1. 4H-SiC (P63mc), interstitial Ti, 4H polytype, charge +2, spin 1, about C3v symmetry, nucleus: Ti with 6 C at 2.09 to 2.34 Å and 6 Si at 2.22 to 2.53 Å, part of the defect and with the most spin: DD-PBE0 on HSE06 geometries (remark: transition-metal guests' couplings missed their lab check; the orbital term is left out, and may be large) axial ⁴⁷Ti hyperfine coupling b (A∥ = a + 2b) 3.42 MHz